r2SCAN+rVV10//rev-vdW-DF2 gives the reaction MoO2F2* → MoO2F* + F* on Mo(110) (remark: the same calculation in rev-vdW-DF2 missed its lab check; the saddle has no imaginary mode on a rigid slab; it probably has a faster way to split) a forward barrier Ea,fwd, referenced to the adsorbed reactant of 0.43 eV and an apparent activation barrier, referenced to the gas-phase reactant of -4.11 eV. RPBE//rev-vdW-DF2 gives the reaction HCOO* → CO2* + H* on Ru(10-15) a forward barrier Ea,fwd, referenced to the adsorbed reactant of 1.30 eV.